DFT results

Task: estimate the PBEsol on r2SCAN+rVV10 geometries result for a short-circuited TiN(111)/HfO2(001)/TiN(111) capacitor with a polar Pca2_1 film and Ti-terminated electrodes (film thickness 10 cation planes, misfit strain taken up by rock-salt TiN, sharp interfaces, no domain walls, P measured from cubic fluorite) (remark: the same calculation in HSE06 missed its lab check).
Answer: electron barrier (interface that the polarization points away from) 0.99 eV, electron barrier (interface that the polarization points toward) 1.08 eV, hole barrier (interface that the polarization points away from) 3.39 eV and hole barrier (interface that the polarization points toward) 3.30 eV